Calculated properties

With r2SCAN, we obtain for La2Mg5Zn3 (C2) a ρ of 4.101 g/cm³, an average distance from each atom to its closest neighbor of 2.794 Å, an a-axis lattice constant of 11.17 Å, a cell parameter along the b axis of 6.816 Å, a unit-cell parameter c of 6.336 Å and a lattice angle β of the conventional cell of 91.05 °.

With r2SCAN, we obtain for Sn3CdO4 (R-3m) a ρ of 7.097 g/cm³, an average distance from each atom to its closest neighbor of 2.474 Å, an a-axis lattice constant of 3.506 Å, a unit-cell parameter c of 70.25 Å and an average Sn-site bond length (6 nearest neighbors) of 2.530 Å.

Calculations on C4H12Br4FeP (#216) (ε_biax = +1% in the (001) plane) with r2SCAN+D3(BJ) yield a ρ of 2.297 g/cm³, an average distance from each atom to its closest neighbor of 1.407 Å, a distance from carbon to the closest atom in its first coordination shell of 1.090 Å, a d_max from C to its first coordination shell of 1.090 Å and a (001) out-of-plane strain of -0.583 %.

With HSE06+D3, we obtain for C27H20OS2 (#2) a ρ of 1.348 g/cm³, an average distance from each atom to its closest neighbor of 1.171 Å, an a-axis lattice constant of 7.920 Å, a cell parameter along the b axis of 11.03 Å, a unit-cell parameter c of 12.95 Å and an average S-site bond length (2 nearest neighbors) of 1.767 Å.

Calculations on ZnHgSe2 (#115) with PBEsol yield a ρ of 6.887 g/cm³, an average distance from each atom to its closest neighbor of 2.529 Å, an a-axis lattice constant of 4.139 Å, a unit-cell parameter c of 11.93 Å and an average Zn-site bond length (4 nearest neighbors) of 2.464 Å.

Calculations on AsAl3N2P2 (#156) with r2SCAN yield a ρ of 3.216 g/cm³, an average distance from each atom to its closest neighbor of 2.063 Å, an a-axis lattice constant of 3.269 Å, a unit-cell parameter c of 13.71 Å and an average As-site bond length (4 nearest neighbors) of 2.565 Å.

With HSE06, we obtain for Pb2Mg2SeTe3 (P-4m2) a ρ of 5.088 g/cm³, an average distance from each atom to its closest neighbor of 2.860 Å, an a-axis lattice constant of 4.654 Å, a unit-cell parameter c of 13.94 Å and an average Mg-site bond length (4 nearest neighbors) of 2.718 Å.

With PBEsol, we obtain for CuAlSiO4 (I-4) a ρ of 3.654 g/cm³, an average distance from each atom to its closest neighbor of 1.725 Å, an a-axis lattice constant of 4.606 Å, a unit-cell parameter c of 7.822 Å and an average Cu-site bond length (4 nearest neighbors) of 2.106 Å.

With r2SCAN, we obtain for BaLaFeTaO6 (I-4) a ρ of 7.655 g/cm³, an average distance from each atom to its closest neighbor of 2.129 Å, an a-axis lattice constant of 5.655 Å, a unit-cell parameter c of 8.262 Å and an average Ta-site bond length (6 nearest neighbors) of 1.996 Å.

Calculations on BeCd5S4Te2 (#156) with r2SCAN yield a ρ of 4.985 g/cm³, an average distance from each atom to its closest neighbor of 2.505 Å, an a-axis lattice constant of 4.205 Å, a unit-cell parameter c of 20.77 Å and an average Be-site bond length (4 nearest neighbors) of 2.442 Å.

With PBEsol, we obtain for Hf2Co6C (#225) (AFM, alternating (111) planes) a ρ of 11.89 g/cm³ and an average distance from each atom to its closest neighbor of 2.048 Å.

With HSE06+D3, we obtain for C18H8O4 (#14) a ρ of 1.552 g/cm³, an average distance from each atom to its closest neighbor of 1.215 Å, an a-axis lattice constant of 5.845 Å, a cell parameter along the b axis of 7.276 Å, a unit-cell parameter c of 29.04 Å and a lattice angle β of the conventional cell of 93.02 °.